DFT results

With r2SCAN+rVV10, we obtain for Al/Ag(111) (single adatom, 1.5% biaxial tensile strain) an energy change on swapping places with a surface atom of -0.298 eV.

With PBEsol, we obtain for a Pd monomer on Mo(100) an energy change on swapping places with a surface atom of -0.015 eV.

Calculations on a single Mo adatom on Al(111) with Ge in a quarter of its top layer with r2SCAN+rVV10 (remark: the adatom is metastable, as it's lower once it enters or rearranges the surface; functionals disagree on its spin; the added element's arrangement is assumed) yield an energy change on swapping places with a surface atom of -2.334 eV.

With r2SCAN+rVV10, we obtain for a Si monomer on Rh(100) (remark: the program warned about an electronic state) an energy change on swapping places with a surface atom of 0.612 eV.

Calculations on a single Nb adatom on Au(111) with r2SCAN+rVV10 (remark: the adatom is metastable, as it's lower once it enters or rearranges the surface) yield an energy change on swapping places with a surface atom of -2.188 eV.

With r2SCAN+rVV10, we obtain for one adsorbed V atom on an Pt(100) substrate (remark: functionals disagree on its spin) an energy change on swapping places with a surface atom of 0.060 eV.